DFT results

hexagonal La2O3 (space group P-3m1), point defect Co_La, charge 0, spin 2, about Cs symmetry, nucleus: La with 7 O at 2.37 to 2.83 Å, 3.95 Å from the atom with the most spin, mean of 2 alike by DD-PBE0 on HSE06 geometries (remark: hardly checked against measurements for such a metal; the isotropic part lacks core polarization) → isotropic part of the ¹³⁹La hyperfine tensor 4.19 MHz, anisotropic ¹³⁹La hyperfine coupling constant b (A∥ = a + 2b) 0.68 MHz
(2×1) Si(100) with H on every dimer atom, one each, etch step (*Si)2SiI2 + I(g) → (*Si)SiI3 + *Si• (I• breaking the Si-Si back bond; once the site has reacted with 1 HI), A = 1.18 nm² per surface cell by r2SCAN+rVV10 (remark: this method missed its lab check on barriers; a barrierless path may exist; a structure isn't fully relaxed; its electronic state is in doubt; semilocal DFT tends to lower or remove radicals' barriers) → activation barrier relative to the adsorbed state 0.22 eV, activation energy of the reverse reaction 0.43 eV